Calculated properties

| compound | symmetry | system | method | remark | result |
|---|---|---|---|---|---|
| Si(110), with one F on each top Si atom | - | etch step (*Si)(*SiF)2SiF + F2(g) → (*Si)(*SiF)SiF2 + *SiF2 (F2 breaking the Si-Si chain bond), 1.25 nm² cell | HSE06-D3(BJ)//r²SCAN+rVV10 with a ωB97M-V cluster correction | r2SCAN+rVV10 missed its lab check on barriers; a lower path may exist; for an etchant aimed at that atom, though a free one may go elsewhere | activation barrier (from the adsorbed state) 0.42 eV; transition-state energy (relative to the separated reactants) 0.33 eV; overall barrier (largest rise from any state to a later one) 0.42 eV |
| gas-phase dissociative ionization e⁻ + PdF(acac) → Pd(acac) + F⁺ + 2 e⁻ | - | acac: acetylacetonato | ωB97M-V//ωB97X-D3(BJ) | not checked against measurements | thermochemical threshold energy at 0 K 20.85 eV |
| Ta2N | #164 | freestanding 3.92 nm thick membrane with (0001) surface orientation, made, 24-atomic-layer slab, both surfaces Ta-terminated, unrelaxed spacing of 1.26 Å to the subsurface N layer, T = 300 K, transport along [1-100] | DFT-r2SCAN | not checked against measurements | ballistic conductance per width (Fermi level shifted by -0.2 eV) 25.6 G₀/nm; ballistic conductance per width (Fermi level shifted by -0.1 eV) 24.6 G₀/nm; ballistic conductance per width (Fermi level shifted by +0.1 eV) 28.6 G₀/nm; ballistic conductance per width (Fermi level shifted by +0.2 eV) 29.3 G₀/nm |
| clean Ta(110) | - | ordered monolayer of the alcohol C10H5F17O (R-OH → RO* + ½ H2, R = 1H,1H,2H,2H-perfluorodecyl), surface density 3.26 molecules per nm², 1 in each cell | rev-vdW-DF2 | this kind of calculation missed its lab check | monolayer thickness (from the uncoated surface's top atom to the molecules', not counting H) 13.5 Å |